Simulation summary

| compound | symmetry | system | method | remark | highest optical phonon frequency at Γ [cm^-1] |
|---|---|---|---|---|---|
| ZrNi6Al | P4/mmm | +3% biaxial strain in the (110) plane, other dimensions held | r2SCAN | without LO-TO splitting | 300 |
| VTe2 | P-6m2 | - | r2SCAN+rVV10 | without LO-TO splitting | 302 |